Calculated properties

At the DFT-HSE06 level, RbBe2B3O7 in Pmn2_1 shows a calculated bandgap energy of 6.66 eV.
At the DFT-HSE06 level, GaPdTeO6 in C2/c shows a calculated bandgap energy of 1.62 eV.
At the DFT-HSE06 level, Rb2HoBiSe4 in P2/m (remark: 4f levels left out) shows a calculated bandgap energy of 2.43 eV.
At the DFT-r2SCAN level, Pt3NiCo2 in Cmmm shows a calculated bandgap energy of 0.00 eV.
According to DFT-HSE06, Fr2RbCmCl6 in Fm-3m has a calculated bandgap energy of 5.70 eV.
According to DFT-HSE06, TeSeO in P21/m has a calculated bandgap energy of 1.94 eV.
According to DFT-HSE06, CrCa5N5 in C2/m has a calculated bandgap energy of 0.59 eV.
At the DFT-r2SCAN level, Rh2Ni5W in C2/m shows a calculated bandgap energy of 0.00 eV.
According to DFT-HSE06, C14H10O2N2Cl2 in P-1 has a calculated bandgap energy of 2.60 eV.
At the DFT-HSE06 level, HfTi4Te8 in C2 shows a calculated bandgap energy of 0.00 eV.
At the r2SCAN+rVV10 level, CrNiTe2 in P2_1/c shows a calculated bandgap energy of 0.00 eV.
At the DFT-r2SCAN level, La3FeAl3Ge2 in P-62m shows a calculated bandgap energy of 0.00 eV.
At the DFT-HSE06 level, PrLa2Na3Te6 in C2/m (remark: 4f levels left out) shows a calculated bandgap energy of 1.93 eV.
At the DFT-r2SCAN level, GaV4SiC2 in P-6m2 shows a calculated bandgap energy of 0.00 eV.
At the DFT-HSE06 level, In2BaP2 in R-3m shows a calculated bandgap energy of 0.70 eV.
According to DFT-r2SCAN, Zn2RhCa in Cmcm has a calculated bandgap energy of 0.00 eV.